Computed values

Task: estimate the DFT-HSE06 result for Bi2Ca3 (P-3m1) (remark: doubtful: it relaxed to a cell whose proportions differ from the given one's by over 8%; without LO-TO splitting).
Answer: maximum zone-center phonon frequency (no LO-TO splitting) 182 cm^-1

Q: What does HSE06+D3(BJ) give for Al4Se3S3 (Cm) ([001] axis strained uniaxially by +0.5%) (remark: without LO-TO splitting)?
A: The maximum zone-center phonon frequency (no LO-TO splitting) is 525 cm^-1.

Q: What does rVV10 give for NiSe6Br2 (P-1) (remark: without LO-TO splitting)?
A: The maximum zone-center phonon frequency (no LO-TO splitting) is 290 cm^-1.

Task: estimate the DFT-HSE06 result for In4CuNi (P4/mmm) (lattice fixed to that of NiAgIn4) (remark: without LO-TO splitting).
Answer: maximum zone-center phonon frequency (no LO-TO splitting) 160 cm^-1

In experiments on PbTiO3 (tetragonal, P4mm), the highest zone-centre phonon is 794 cm⁻¹ (single crystal, A1(LO3) mode, Raman).
Task: estimate the PET-OMAD-S (machine-learned potential) result for PbTiO3 (P21/m) (remark: without LO-TO splitting).
Answer: maximum zone-center phonon frequency (no LO-TO splitting) 771 cm^-1

Q: What does DFT-r2SCAN give for ZnAu2CaSr (Imm2) (remark: without LO-TO splitting)?
A: The maximum zone-center phonon frequency (no LO-TO splitting) is 163 cm^-1.

Q: What does DFT (LDA) give for CdMg3O4 (R-3m) (remark: without LO-TO splitting)?
A: The maximum zone-center phonon frequency (no LO-TO splitting) is 644 cm^-1.

Q: What does rev-vdW-DF2 give for HgAs2 (Fmmm) (remark: without LO-TO splitting)?
A: The maximum zone-center phonon frequency (no LO-TO splitting) is 244 cm^-1.